DFT results

r²SCAN gives TiW (Fd-3m) a PDOS(E_F) of titanium 3d orbitals per eV per atom of Ti of 1.63 and a PDOS(E_F) of tungsten 5d orbitals per eV per atom of W of 0.73.

r²SCAN gives tetragonal Ca2Rh3PtGe4 (P-4m2) a heat of formation of -0.78 eV/atom.